Li2TaNbO6 (R3), +1.6% biaxial strain in the (0001) plane by DFT-LDA (remark: doubtful) => electron band mass 1.25 m0
CdLa2P2Te (P-6m2) by DFT (PBE) => electron band mass 0.64 m0
Rb2ZrWCl6 (P-3m1) by DFT (PBEsol) => electron band mass 0.09 m0
ordered Sn0.5GeSi1.5N4 (C2), +2% biaxial strain in the (001) plane by mBJ => electron band mass 0.32 m0
ordered Hg0.5Mg0.5S (P3m1) by DFT (PBEsol) => electron band mass 0.11 m0
ordered Ge0.25Si0.75O2 (C2/m), +0.5% biaxial strain in the (100) plane by revPBE+D3(BJ) => electron band mass 0.43 m0
Bi2ScFeO6 (R3) by DFT (PBE) (remark: doubtful) => electron band mass 3.76 m0
ordered Ba0.25Sr0.75SiN2 (Cm), +3% biaxial strain in the (001) plane by revPBE+D3(BJ) => electron band mass 0.41 m0